First-principles data

DFT-r2SCAN gives the (010) surface of CaMg2Au (Cmcm) (ending in Ca over 2 Mg) a work function Φ of 2.7 eV.

DFT-r2SCAN predicts that the (100) surface of Ti₅FeSb₂ (I4/mcm, tetragonal) (top layer Ti, then Sb) has a surface energy σ of 1.2 J m-2.

DFT-r2SCAN predicts that Y2PtS (Cmcm) has an Y–S nearest-neighbor distance of 2.78 Å and an Y–Pt nearest-neighbor distance of 2.83 Å.

r2SCAN with HSE06 band edges predicts that Br substituting for Se in TlPt₂Se₃ (P3̄m1, trigonal) (remark: further charges may be stable) has a no. of unpaired e⁻ (charge +1) of 0.00 and a no. of unpaired e⁻ (charge 0) of 1.

r2SCAN+U gives TiVO₄ (C2/m, monoclinic) a distance to the convex hull of 5 meV/atom and a D_calc of 3.84 g/cc.

DFT-HSE06 gives F substituting for S in ordered Cd₀.₈Zn₀.₂S (R3m, rhombohedral) (Wyckoff site 3a, x = 0, y = 0, z = 0.65) (remark: further charges may be stable) a (-/+) defect level above the top of the valence band of 2.16 eV and a (-/+) defect level below the bottom of the conduction band of 0.03 eV.

DFT-r2SCAN predicts that the (100) surface of LaNiSb (F4̄3m, cubic) (top layer half a plane of Ni, then LaSb, from the bulk band edges) has an ionization potential (IP) of 3.6 eV.

DFT-r2SCAN predicts that a neutral Ag vacancy in Ag2ZnSiO4 (I-4) (site 2c at 0 0.5 0.25, Ag-rich) has a formation energy of 1.0 eV.

DFT-r2SCAN gives Be migration by the vacancy mechanism in CdTe (F-43m) (zinc-blende, on Cd's site, paired with a vacancy of Cd, charge -2) (remark: The lowest form's or the saddle's largest moves, in the smaller cell and then in HSE06, add up to over 0.8 Å, so HSE06's value is less sure) a migration barrier in all three dimensions of 1.43 eV and an energy of the highest saddle point for an impurity jump of 1.43 eV.

r2SCAN+rVV10 predicts that the (211) surface of La₄Sb₃ (I4̄3d, cubic) (top layer La, then Sb) has a work function Φ of 2.1 eV.

DFT-r2SCAN gives the (001) surface of VNiGe (Pnma, orthorhombic) (top layer V, then Ge) a work function Φ of 4.1 eV.

DFT-r2SCAN gives La as a dilute alloying solute in ZrFe₄P₂ (P4₂/mnm, tetragonal) (remark: it replaces Zr) a solution energy E_sol at solute saturation of 1.40 eV and a solute misfit volume of 14.1 Å³ per solute atom.